{"compound": "Cs4BeAs2", "space_group": "R-3m", "method": "HSE06 hybrid DFT", "computed smallest direct gap [eV]": 1.762}
{"compound": "La₃MgO", "space_group": "Pmmm", "method": "r2SCAN meta-GGA", "formation energy [eV atom⁻¹]": -1.2}
{"compound": "rhodium diantimonide", "space_group": "P2₁/c", "system": "under uniaxial strain of +1.2% in the [100] direction", "method": "r2SCAN meta-GGA", "maximum distance from Sb to its first-shell neighbors [angstrom]": 2.882, "avg. transverse strain ε_T [%]": -0.336}
{"compound": "CuAgCo₅", "space_group": "I4mm", "method": "EAM (force field)", "bulk modulus B [GPa]": 146}
{"compound": "cristobalite-type germanium dioxide", "space_group": "P4₁2₁2", "system": "under uniaxial strain of -1% in the [100] direction", "method": "WC", "computed smallest direct gap [eV]": 3.564, "lab value": "unstrained GeO2 (rutile, P42/mnm): band gap 4.68 eV"}
{"compound": "PtFeF₆", "space_group": "P-31c", "method": "r2SCAN meta-GGA", "density of states N(E) averaged over approximately E_F ± 0.4 eV [states/eV per atom]": 0.304, "degree of spin polarisation around E_F [%]": -99.87, "max. atomic spin moment m_s [Bohr magnetons]": 3.991}
{"compound": "NaLaIn2I6", "space_group": "R3", "method": "HSE06 hybrid DFT", "computed smallest direct gap [eV]": 3.515, "hole effective mass m_h* harmonically averaged over directions [m₀]": 1.202}
{"compound": "Cu₂SiSe₃", "space_group": "Cc", "system": "+4.5% (100) biaxial strain", "method": "r2SCAN meta-GGA", "maximum distance from Se to its first-shell neighbors [angstrom]": 2.536, "lattice strain perpendicular to the (100) planes [%]": -2.656}
{"compound": "SbTeSe₄", "space_group": "P2/m", "method": "HSE06+D3(BJ)", "density of states N(E) averaged over approximately E_F ± 0.4 eV [states/eV per atom]": 0.301}
{"compound": "In₃TeS₂", "space_group": "P-3m1", "method": "rev-vdW-DF2", "computed band gap [eV]": 0.0}
{"compound": "BiTlSeTe", "space_group": "P-6m2", "method": "GGA-PBEsol", "bulk modulus B [GPa]": 38}
{"compound": "Al₄Se₄TeS", "space_group": "Pmm2", "system": "+1.5% (100) biaxial strain", "method": "mBJ", "hole effective mass m_h* harmonically averaged over directions [m₀]": 1.964}
{"compound": "VCu6In", "space_group": "P4/mmm", "method": "r2SCAN meta-GGA", "remark": "not the ground state", "magnetic moment [μB/atom]": 0.3}
{"compound": "CrLi₃O₃H₃", "space_group": "R3", "method": "MACE-MPA-0 (machine-learned potential)", "remark": "without LO-TO splitting", "maximum zone-center phonon frequency (no LO-TO splitting) [cm^-1]": 1450}
{"compound": "CuCoIrW", "space_group": "F-43m", "system": "under an applied pressure of 2 GPa", "method": "GGA-PBEsol", "computed band gap [eV]": 0.0}
{"compound": "CoAg₂GeSe₄", "space_group": "Pmn2₁", "method": "HISS", "remark": "not the ground state; doubtful", "computed band gap [eV]": 1.6}
{"compound": "TiHf₃S₈", "space_group": "R-3m", "method": "TASK", "hole effective mass m_h* harmonically averaged over directions [m₀]": 0.383}
{"compound": "Fe₂Sr₃O₄Br₂", "space_group": "I4/mmm", "method": "r2SCAN+rVV10", "average volume per atom [Å^3/atom]": 17}
{"compound": "BiLi₉Sb₂", "space_group": "Immm", "system": "-0.75% (001) biaxial strain", "method": "GW (G0W0@r2SCAN)", "computed smallest direct gap [eV]": 1.305}
{"compound": "PtMgLiSb", "space_group": "F-43m", "method": "HSE06 hybrid DFT", "bulk modulus B [GPa]": 94}
{"compound": "UAsTe", "space_group": "I4/mmm", "method": "HSE06 hybrid DFT", "density of states N(E) averaged over approximately E_F ± 0.2 eV [states/eV per atom]": 0.303, "degree of spin polarisation around E_F [%]": 29.52, "max. atomic spin moment m_s [Bohr magnetons]": 2.083, "lab value": "ordered moment 1.29 μB (for U, neutron diffraction)"}
{"compound": "Ni₁₂Zr₂Si₇", "space_group": "P-3", "system": "-3.6% (11-20) biaxial strain", "method": "HSE06 hybrid DFT", "average volume per atom [Å^3/atom]": 12}
{"compound": "Al₃Ni₂Ir₃Ti₂", "space_group": "P4mm", "method": "r2SCAN meta-GGA", "average volume per atom [Å^3/atom]": 13}
{"compound": "Co₁₀TiNb", "space_group": "R-3", "method": "GGA-PBEsol", "mass per unit volume [g/cm3]": 9.027, "average distance from each atom to its closest neighbor [angstrom]": 2.454, "lattice parameter along the a axis [angstrom]": 4.366, "c lattice constant [angstrom]": 24.41, "average of the 12 shortest interatomic distances from the Ti site [angstrom]": 2.508}